r²SCAN+rVV10 with HSE06 band edges run on P-4m2 InGaP2(100) [zincblende (110)] on P-4m2 Ga2AsP(100) [zincblende (110)] finished: Ev(InGaP2) - Ev(Ga2AsP) = -0.179 eV, Ec(InGaP2) - Ec(Ga2AsP) = -0.158 eV
r²SCAN+rVV10 with HSE06 band edges run on R-3m TlErS2(0001)/Fm-3m SnTe(111) junction (remark: 4f levels left out) finished: Ev(TlErS2) - Ev(SnTe) = -0.243 eV, Ec(TlErS2) - Ec(SnTe) = 1.31 eV
r²SCAN+rVV10 with HSE06 band edges run on I-43m Li3NbO4(100)/R-3m KErS2(10-14) junction (remark: 4f levels left out) finished: Ev(Li3NbO4) - Ev(KErS2) = -2.57 eV, Ec(Li3NbO4) - Ec(KErS2) = -0.288 eV
r²SCAN+rVV10 with HSE06 band edges run on I4_1/a HfGeO4(001)/Pna2_1 BeSiN2(010) junction finished: Ev(HfGeO4) - Ev(BeSiN2) = -0.612 eV, Ec(HfGeO4) - Ec(BeSiN2) = -0.872 eV
r²SCAN+rVV10 with HSE06 band edges run on Fm-3m KBr(110)/C2/m Na5NpO6(010) junction finished: Ev(KBr) - Ev(Na5NpO6) = -0.469 eV, Ec(KBr) - Ec(Na5NpO6) = 2.11 eV
r²SCAN+rVV10 with HSE06 band edges run on Pnma SnSe(100)/F-43m ZnSe(110) junction finished: Ev(SnSe) - Ev(ZnSe) = 1.41 eV, Ec(SnSe) - Ec(ZnSe) = 0.0492 eV
r²SCAN+rVV10 with HSE06 band edges run on Pnnm RuAs2(010) on I-42d CuInSe2(103) finished: Ev(RuAs2) - Ev(CuInSe2) = -0.366 eV, Ec(RuAs2) - Ec(CuInSe2) = -0.109 eV
r²SCAN+rVV10 with HSE06 band edges run on Pmc21 InGaN2(100) [wurtzite (11-20)] on I41/amd CaCrO4(110) finished: Ev(InGaN2) - Ev(CaCrO4) = 2.72 eV, Ec(InGaN2) - Ec(CaCrO4) = 0.757 eV
r²SCAN+rVV10 with HSE06 band edges run on F-43m BeSe(110)/Pnma GdAlO3(110) junction, coincidence cell 3 (remark: 4f levels left out) finished: Ev(BeSe) - Ev(GdAlO3) = 2.69 eV, Ec(BeSe) - Ec(GdAlO3) = -0.811 eV
r²SCAN+rVV10 with HSE06 band edges run on Fm-3m Li2Te(111)/Fd-3m Ge(110) junction, coincidence cell 2 finished: Ev(Li2Te) - Ev(Ge) = -1.02 eV, Ec(Li2Te) - Ec(Ge) = 1.23 eV
r²SCAN+rVV10 with HSE06 band edges run on F-43m BP(110)/F-43m TaRuSb(110) junction, coincidence cell 2 finished: Ev(BP) - Ev(TaRuSb) = 0.311 eV, Ec(BP) - Ec(TaRuSb) = 1.01 eV
r²SCAN+rVV10 with HSE06 band edges run on P2_12_12_1 Rb2S5(001)/F-43m ZnSe(110) junction finished: Ev(Rb2S5) - Ev(ZnSe) = 0.120 eV, Ec(Rb2S5) - Ec(ZnSe) = 0.535 eV
r²SCAN+rVV10 with HSE06 band edges run on R-3m Tl2O(0001)/P4_2/mnm TiO2(100) junction finished: Ev(Tl2O) - Ev(TiO2) = 2.60 eV, Ec(Tl2O) - Ec(TiO2) = 0.188 eV
r²SCAN+rVV10 with HSE06 band edges run on P-4m2 AlInAs2(100) [zincblende (110)] on P63/mmc YCuO2(11-22), fit 2 finished: Ev(AlInAs2) - Ev(YCuO2) = 1.19 eV, Ec(AlInAs2) - Ec(YCuO2) = -1.34 eV
r²SCAN+rVV10 with HSE06 band edges run on Fd-3m La2Hf2O7(110)/Fd-3m La2Zr2O7(110) junction finished: Ev(La2Hf2O7) - Ev(La2Zr2O7) = 0.102 eV, Ec(La2Hf2O7) - Ec(La2Zr2O7) = 0.459 eV
r²SCAN+rVV10 with HSE06 band edges run on I4/mcm BaTe2(112) on Fd-3m Si(111) finished: Ev(BaTe2) - Ev(Si) = -0.324 eV, Ec(BaTe2) - Ec(Si) = -0.360 eV